Calculated properties

Calculations on perovskite CaHfO3 ((001) film at +1% biaxial strain, space group P21/m, pseudocubic axes a ≤ b) with PBEsol on r2SCAN+rVV10 geometries (remark: not checked against measurements) yield an average BEC of O along a of -2.69 e, a mean Born charge of oxygen in the b direction of -2.64 e and a mean Z*cc(O) of -2.70 e. Calculations on the gas-phase reaction CoF → Co + F with a collision-limit estimate on ωB97M-V//PBE0-D3(BJ) (remark: not checked against measurements; unsure, as CCSD(T) disagrees; spin-contaminated) yield an upper bound on log10(k∞/s⁻¹) at 200 °C of -30.4, an upper bound on log10(k∞/s⁻¹) at 300 °C of -22.4 and an upper bound on log10(k∞/s⁻¹) at 400 °C of -16.7. Calculations on P42/nmc tetragonal ZrO2, Mg on 3.12% of cation sites, compensating O vacancies on 1.56% of O sites (epitaxially strained to the (001) plane of the polar phase at -3% biaxial strain, in its own lowest-energy orientation, single Zr31MgO63 SQS) with r2SCAN+rVV10 yield a mean Bader charge on Mg atoms of 1.77 e, a mean Bader charge on Zr atoms of 2.69 e and a mean Bader charge on O atoms of -1.35 e. Calculations on the gas-phase ligand exchange HfCl4 + SiH2Cl2 → HfHCl3 + SiHCl3 with ωB97M-V//ωB97X-D3(BJ) (remark: not checked against measurements; a lower saddle may exist) yield an enthalpy of the singlet transition state for step 2 of 2 relative to the separated reactants at 298 K of 103.1 kJ mol⁻¹. Calculations on an O atom (bonded to 3 In; 2.86 Å from the defect) at an O vacancy holding two H (charge +2; as one H on metal and a hydroxyl; the missing O was bonded to 3 In and 1 Zn; nearest metals In at 2.1 Å, In at 2.1 Å, In at 2.6 Å, Zn at 2.7 Å and In at 3.6 Å) in amorphous In-Ga-Zn oxide (In:Ga:Zn = 5:1:3) with DFT (r2SCAN) (remark: not checked against measurements; a learned potential made the glass; includes a lasting rearrangement of the glass; without the cell's charged background, about 0.2 eV higher per unit of positive charge; with the core hole its sign may differ) yield an O 1s XPS binding energy shift (initial-state approximation) referenced to the mean of all O sites in the defect-free film of -0.06 eV and a defect-induced initial-state shift in the O 1s binding energy of the same atom of 0.46 eV. Calculations on an ordered substitutional alloy with Sb occupying 1/4 of the As sites in GaAs [F-43m] (charge-neutral Ga4As3Sb cell with P-43m symmetry, sheared on the (111) plane in the [11-2] direction, remaining stresses relaxed to zero) with DFT (r2SCAN) yield a true (Cauchy) shear stress when sheared by 21% of 4.94 GPa, a true (Cauchy) shear stress when sheared by 24.5% of 5.23 GPa, a true (Cauchy) shear stress when sheared by 28% of 5.44 GPa, a true (Cauchy) shear stress when sheared by 31.5% of 5.41 GPa, a true (Cauchy) shear stress when sheared by 35% of 5.35 GPa and a true (Cauchy) shear stress when sheared by 38.5% of 5.37 GPa. Calculations on CO2 adsorbed on the clean α-Al2O3(0001) surface (molecularly adsorbed at 0.73 per nm²) with r2SCAN+rVV10 yield an adsorption energy (negative if bound) of -1.56 eV. With transition-state theory on ωB97M-V//r2SCAN+rVV10, we obtain for the reaction B2H6 → B2H5* + H* (opening one of the surface's Si-Si bonds) on Si(110), with one H on each top Si atom (1.25 nm² cell, gas at 10 Pa) (remark: r2SCAN+rVV10 missed its lab check on sticking probabilities; with estimated vibrations) a log10 of the site-normalized net reaction rate in s⁻¹ at 150 °C, with competing channels neglected of -30.6, a log10 of the site-normalized net reaction rate in s⁻¹ at 250 °C, with competing channels neglected of -24.4, a log10 of the site-normalized net reaction rate in s⁻¹ at 350 °C, with competing channels neglected of -20.2 and a log10 of the site-normalized net reaction rate in s⁻¹ at 450 °C, with competing channels neglected of -17.1. Calculations on an O atom (bonded to 4 Zn; 3.71 Å from the defect) at interstitial H (charge -1; as a hydroxyl; nearest metals Zn at 2.3 Å, Zn at 2.5 Å, Ga at 2.6 Å, Zn at 2.6 Å and Ga at 2.7 Å) in amorphous InGaZnO4 (a-InGaZnO4) with DFT (r2SCAN) (remark: not checked against measurements; a learned potential made the glass; metals trap two of the electrons, and in HSE06 such forms are almost never as stable as charge +1; without the cell's charged background, about 0.2 eV higher per unit of positive charge; with the core hole its sign may differ) yield an O 1s XPS binding energy shift (initial-state approximation) referenced to the mean of all O sites in the defect-free film of -0.62 eV and a defect-induced initial-state shift in the O 1s binding energy of the same atom of -0.38 eV. With HSE06 on r2SCAN geometries, we obtain for an O atom (bonded to 3 In and 1 Zn; 3.26 Å from the defect) at an O vacancy (charge +2; the missing O was bonded to 3 In and 1 Zn; nearest metals In at 2.3 Å, Zn at 2.5 Å, In at 2.7 Å, In at 3.2 Å and In at 3.3 Å) in a-In-Zn-O (cation ratio In:Zn = 1:2) (remark: such values missed their lab check; a learned potential made the glass) an oxygen-17 quadrupolar coupling C_Q of 1.92 MHz. With hybrid DFT (HSE06), we obtain for Ru at an interstitial site in B3 AlP (remark: a lower state may be missing; a charge may not be stable; a further charge may be stable; this method missed its lab check) a minimum stable charge state of -2 e. Calculations on the aqueous cleavage of the Si-O bond of Si(OH)2-O in the ring Si(OH)2O(SiH2O) (a cluster model of strained SiO2) by water (+3 explicit H2O, pure H2O, associative) with PBE0-D3(BJ)/SMD//B3LYP-D4 (remark: this method missed its lab check; the change with temperature is unreliable) yield a log10 of the reaction rate per bond in 1/s from the Eyring equation for pure water at 80 °C of 7.4 and a log10 of the reaction rate per bond in 1/s from the Eyring equation for pure water at 160 °C of 6.7. With hybrid DFT (HSE06), we obtain for polar orthorhombic (Pca21) ZrO2 with La on 6.25% of the cation sites and compensating vacancies on 1.56% of the O sites, with the dopants filling adjacent cation planes in turn, normal to the polar phase's c axis (stress-free, Zr30La2O63 cell, single domain, axis 1 the long one and 3 along the polarization as counted from fluorite) (remark: not checked against measurements) a C44 of 78 GPa, a C55 of 72 GPa and a C66 of 105 GPa. With r2SCAN+rVV10, we obtain for the tetragonal polymorph of HfO2 (P42/nmc) with 3.12% of its cation sites taken by In and 3.12% by Nb (zero stress, one Hf30InNbO64 special quasirandom structure (SQS)) a mean Bader charge on In atoms of 2.03 e, a mean Bader charge on Hf atoms of 2.74 e, a mean Bader charge on Nb atoms of 2.85 e and a mean Bader charge on O atoms of -1.36 e. With hybrid DFT (HSE06), we obtain for interstitial C (C_i) diffusion in wurtzite AlN (path: the lowest for long-range travel within one plane, charge +2) (remark: a rival form or path lies close; not checked against measurements) a ΔP_min, lowest principal value of the transition-state elastic dipole tensor less the orientational average of the ground-state one (P > 0 for expansion) of -14.2 eV, a middle eigenvalue of ΔP = P_saddle − ⟨P_ground state⟩, with ⟨ ⟩ the average over orientations (positive for lattice expansion) of -2.4 eV and a maximum eigenvalue of the elastic dipole difference P_saddle − ⟨Pgs⟩, with ⟨ ⟩ the average over orientations (positive = expansive) of 0.4 eV. Calculations on a neutral He atom interacting with a neutral Ne atom in vacuum (lowest state found, a positive value means Ne is the positive end of the dipole) with scalar-relativistic r2SCAN yield a dipole moment at a separation of 0.05 Å of 0.28 D, a dipole moment at a separation of 0.07 Å of 0.63 D, a dipole moment at a separation of 0.1 Å of 1.32 D, a dipole moment at a separation of 0.125 Å of 1.95 D, a dipole moment at a separation of 0.15 Å of 2.49 D and a dipole moment at a separation of 0.2 Å of 3.18 D.